DFT results

Crystal & Case & Functional & Remark & Result \\
\hline
Cl substituting for Sc at the Σ5 (310)[001] symmetric tilt grain boundary in L12 Al3Sc & substituting for Sc 1.7 Å from the boundary plane, one solute atom per 1.06 nm² & r2SCAN & not checked against measurements & segregation energy from a substitutional site in bulk Al3Sc (negative if bound) -1.31 eV \\
a-InGaZnO4 (cooling rate 270 K/ps) & Zn atom (bonded to 4 O; 2.10 Å from the defect) at an O vacancy holding one H (charge +1; as H on metal; the missing O was bonded to 1 Ga and 3 Zn; nearest metals Ga at 1.8 Å, Zn at 2.1 Å, Zn at 2.3 Å, Zn at 2.8 Å and Zn at 2.9 Å) & r2SCAN & not checked against measurements; a learned potential made the glass; without the cell's charged background, about 0.2 eV higher per unit of positive charge; with the core hole its sign may differ & initial-state Zn 1s binding-energy shift (relative to its element's mean in the defect-free film) 0.34 eV; initial-state Zn 1s binding-energy shift (relative to the same atom without the defect) 0.50 eV \\
hydroxylated α-cristobalite SiO2(101) with 4.9 single silanols per nm² & reaction Hf-O-H* + Hf(NMe2)4 → Hf-O-Hf(NMe2)3* + HNMe2 (next cycle's ligand exchange; following O-H* + HfCl4 → O-HfCl3* + HCl and then O-HfCl3* + H2O → O-HfCl2(OH)* + HCl and then O-HfCl2(OH)* + H2O → O-HfCl(OH)2* + HCl and then O-HfCl(OH)2* + H2O → O-Hf(OH)3* + HCl; the grafted Hf is bonded to one O and one OH of the surface), lateral cell area of 1.63 nm² & ωB97M-V//r²SCAN+rVV10 & not checked against measurements; other bonds change too & reaction energy (from the separated reactants to the separated products) -1.63 eV; reaction energy (from the separated reactants to the adsorbed products, before desorption) -3.13 eV; desorption energy of the gaseous product 1.50 eV \\
amorphous In-Ga-Zn oxide (In:Ga:Zn = 1:3:2) & In atom (bonded to 5 O; 3.78 Å from the defect) at an O vacancy holding one H (charge -1; as H on metal; the missing O was bonded to 2 In and 1 Ga; nearest metals In at 1.4 Å, In at 1.8 Å, Ga at 2.3 Å, Zn at 3.4 Å and Zn at 3.4 Å) & HSE06 on r²SCAN geometries & such values missed their lab check, which had only other elements; a learned potential made the glass; metals trap two of the electrons, and in HSE06 such forms are almost never as stable as charge +1 & quadrupole coupling C_Q of ¹¹⁵In 234 MHz \\